| Formula | Space group | System | Theory | Remark | Result |
|---|---|---|---|---|---|
| trigonal LiHgAl₃Si₃O₁₂ | P-3 | - | HSE06 | - | calculated band-gap energy 4.5 eV |
| (110) orthorhombic Sr₂PtO₄ surface | Pbam | - | r²SCAN | - | VBM depth below vacuum 1.4 eV |
| (100) KSbO3-type Bi₃Ru₃O₁₁ surface | - | - | r²SCAN | - | surface energy 0.9 J/m² |
| triclinic Pt₃Sn₄Se₄ | P1 | - | r²SCAN | - | net magnetic moment μ 0.0 μB/atom |
| (20-21) hexagonal NiZn₂ surface | P-62m | spin polarization neglected | r²SCAN | - | surface energy 1.5 J/m² |
| LiNb8O16 | P-1 | - | r²SCANh | - | volume 11 Å^3/atom |
| triclinic CuRu₂O₆ | P-1 | - | two-component LDA | - | defect-free positron lifetime τ_bulk 305 ps |
| La2Au5Ge3 | Ibam | (101) surface | r²SCAN | - | work function φ 4.0 eV |
| (010) orthorhombic TaVBC surface | Cmcm | - | r²SCAN | on (010), with the saddle 0.16 eV below the gas | DFT-r2SCAN reaction barrier for H₂O dissociation starting from the free molecule and clean surface 0.00 eV |
| trigonal francium oxide | P-3m1 | - | r²SCAN+rVV10 | - | shear elastic modulus 6 GPa; Young's modulus of elasticity 17 GPa |
| orthorhombic manganese(IV) oxide | Pbca | element: O | r²SCAN | - | mean O 1s core-level shift due to screening 0.53 eV |
| (110) tetragonal Cd₂SiSeF₆ surface | I-42d | - | r²SCAN | - | surface energy 0.3 J/m² |